compound & symmetry & method & result \\
\hline
YNi₃ZnB & P6/mmm & r2SCAN & nearest neighbours (Ni–B) 2.01 Å; nearest neighbours (Ni–Zn) 2.50 Å; nearest neighbours (Y–Ni) 2.89 Å; nearest neighbours (Y–Zn) 2.94 Å \\
Na₄B₂O₅ & C2/c & r²SCAN shifted to the HSE06 gap & onset of direct absorption at 1 per μm 6.35 eV; computed onset above band gap 0.68 eV; onset of direct absorption at 10 per μm 7.54 eV; direct absorption at 589 nm 0.00 per μm; efficiency of an ideal solar cell 0.5 μm thick by direct absorption 0.0 % \\